First-principles data

1. polar orthorhombic (Pca21) ZrO2 with Y on 6.25% of the cation sites and Ta on 6.25% of the cation sites, stress-free, one quasi-random Zr28Y2Ta2O64 cell, single domain, axis 1 the long one and 3 along the polarization as counted from fluorite: DFT (LDA) (remark: not checked against measurements) piezoelectric coefficient e33 -1.79 C m⁻², piezoelectric coefficient e31 -1.24 C m⁻², piezoelectric coefficient e32 -1.66 C m⁻², piezoelectric coefficient e15 -0.17 C m⁻², piezoelectric coefficient e24 0.80 C m⁻²
2. gold, substitutional Ru (RuAu): DFT-PBEsol m_loc (solute) 0.0 μ_B, defect-induced magnetic moment change ΔM 0.0 μ_B
3. h-BN [P63/mmc], Ti on B's site: DD-RSH-CAM (remark: this method missed its lab check on levels) zero-phonon energy for hole capture at a centre of charge 0 3.58 eV, reorganisation energy λ for hole capture by a centre of charge 0 0.64 eV, ⟨ħω⟩ (h⁺ capture, initial q = 0) 123 meV, lower bound on the Huang–Rhys factor S for hole capture in charge state 0 5.2, classical hole capture barrier (q = 0) 3.40 eV, emission peak energy for radiative hole capture in charge state 0 2.95 eV
4. In-Ga-Zn oxide (amorphous, 1:3:6 metal atomic ratio), O atom (bonded to 1 Ga and 3 Zn at 1.91 to 1.98 Å), defect-free, quenched sample 3: r2SCAN with semicore states (remark: such values missed their lab check; a learned potential made the glass; the sign means little, as η is near 1) NQCC C_Q for ¹⁷O 1.81 MHz
5. gas-phase dissociative electron attachment e⁻ + InMe(AsH3) → InMe⁻ + AsH3: CCSD(T)//ωB97X-D3(BJ) (remark: not checked against measurements) thermochemical threshold Eth(0 K) -0.05 eV
6. aminated monoclinic HfO2(001) slab with 3.8 NH2 and 3.8 OH per nm², both in bridge sites, surface Hf atom (bonded to 6 O, and to O of the adsorbate; 1.6 Å below the adsorbate-free surface's top heavy atom) beside reacted acetic acid (split into C2H3O2 (on Hf) and H (on N)), coverage 0.95 per nm²: HSE06 ΔSCF on r2SCAN+rVV10 geometries (remark: its lab check passed, but had no case like this; the surface is metastable, as it has a lower form; other products may be lower; less sure for a transition metal in a compound) hafnium 4f7/2 core-electron binding energy shift (ΔCEBE) from the same level in the substrate 0.17 eV
7. α-aluminium fluoride [R-3c], Cr at an interstitial site (Cr_i): DFT-HSE06 shortest Cr–F bond length, q = +2 1.98 Å, shortest Cr–F bond length, q = +1 2.17 Å
8. gas-phase reaction SiHCl3 → SiCl3 + H: r2SCAN-D4//PBE0-D3(BJ) bond-breaking enthalpy at 298 K 363.4 kJ mol⁻¹
9. clean (111) surface of copper, surface Cu atom (bonded to 9 Cu, and to Cl of the adsorbate; 0.1 Å above the adsorbate-free surface's top heavy atom; one of 4 alike) beside reacted MoOCl4 (split into Cl3MoO (on Cu) and Cl (on Cu)), coverage 1.14 per nm²: r2SCAN ΔSCF on r2SCAN+rVV10 geometries (remark: its lab check passed, but had no case like this; other products may be lower) Cu 2p3/2 core-electron binding energy (CEBE) from EF on a scale anchored to one measured line 932.53 eV, copper 2p3/2 core-electron binding energy shift (ΔCEBE) from the same level in the substrate -0.27 eV, initial-state contribution to the Cu 2p3/2 core-level shift relative to the substrate peak -0.42 eV, screening component of the substrate-referenced copper 2p3/2 binding-energy shift 0.15 eV
10. reaction InCl2(NSi2H6)(g) + e⁻ → InCl2⁺(g) + NSi2H6(g) + 2e⁻: ωB97M-V//ωB97X-D3(BJ) (remark: not checked against measurements) thermochemical threshold Eth(0 K) 11.31 eV
11. interstitial C at the (011) twin boundary in MnP-type NiSi, one solute atom per 0.66 nm²: RPBE (remark: not checked against measurements) E_seg,min (bulk interstitial reference in NiSi, negative = bound) -0.59 eV
12. 3C-silicon carbide, Y substitutional on C (YC), charge +3, Y relaxed off the site, no free-carrier scattering, 1e20 defects/cm³: r2SCAN + T-matrix and Boltzmann transport (remark: this method missed its lab check on dopants that give free carriers) mode-averaged phonon scattering rate at 2 THz due solely to defect-induced mass disorder 0.59 ns⁻¹, mode-averaged phonon scattering rate at 3 THz due solely to defect-induced mass disorder 4.2 ns⁻¹, mode-averaged phonon scattering rate at 4 THz due solely to defect-induced mass disorder 23 ns⁻¹, mode-averaged phonon scattering rate at 6 THz due solely to defect-induced mass disorder 330 ns⁻¹, mode-averaged phonon scattering rate at 8 THz due solely to defect-induced mass disorder 100 ns⁻¹, mode-averaged phonon scattering rate at 12 THz due solely to defect-induced mass disorder 66 ns⁻¹